O_i in a-In-Ga-Zn-O (In:Ga:Zn = 10:1:1), peroxide dumbbell when relaxed at charge 0, O–In bonds of 2.13/2.20 Å at one end and 2.14/2.29/2.47 Å at the other by DD-PBE0 (remark: a learned potential made the glass; not checked against measurements, and a related check on crystals missed; a single hole may be bound too weakly; one site in one model) → (0/-1) acceptor level below the conduction band 1.01 eV, (-1/-2) double acceptor level below the conduction band 1.11 eV, (0/-1) acceptor level above the valence band 1.79 eV, (-1/-2) double acceptor level above the valence band 1.68 eV
interstitial O in amorphous InGaZnO4 of low density (5.24 g/cm³), at a site where it rests at charge 0 as a peroxide ion, with O bonded to In at 2.15 Å, In at 2.43 Å, and O bonded to In at 2.15 Å, In at 2.23 Å by HSE06 (remark: a learned potential made the glass; not checked against measurements, and a related check on crystals missed; a single hole may be bound too weakly; one site in one model; includes a lasting rearrangement of the glass) → (0/-1) acceptor level below the conduction band 0.66 eV, (-1/-2) double acceptor level below the conduction band 1.56 eV, (0/-1) acceptor level above the valence band 1.93 eV, (-1/-2) double acceptor level above the valence band 1.03 eV
self-trapped-hole peroxide state (q = +2) in a-In-Ga-Zn-O with In:Ga:Zn = 5:1:6, within a few Å of an O site at E_V, initial d(O–Zn) = 1.87, 1.87, 1.93 Å by r²SCAN (remark: a learned potential made the glass; not checked against measurements, and a related check on crystals missed; one site in one model; the holes would rather be in the valence band) → (+2/0) transition level below the conduction band 1.25 eV, (+2/0) transition level above the valence band -0.28 eV
H_i in a-In-Ga-Zn-O (In:Ga:Zn = 3:2:1), model 3 (174 atoms/cell) by HSE06 (remark: a learned potential made the glass; not checked against measurements; the RPA puts such levels lower in energy) → charge transition level ε(+1/-1) below the CBM using the lowest-energy site of each charge state (-1 state restricted to the hydride) -1.14 eV, E_C − ε(+1/-1) with each charge state at its lowest-energy site -0.89 eV